First-principles data

Sc4ZrRh in C2/m by r2SCAN → mean Bader atomic volume of scandium 15.0 Å3, mean Bader atomic volume of zirconium 37.9 Å3, mean Bader atomic volume of rhodium 32.3 Å3
NiRhPtZn in F-43m by r2SCAN → mean Bader atomic volume of nickel 10.1 Å3, mean Bader atomic volume of rhodium 15.2 Å3, mean Bader atomic volume of platinum 17.8 Å3, mean Bader atomic volume of zinc 9.9 Å3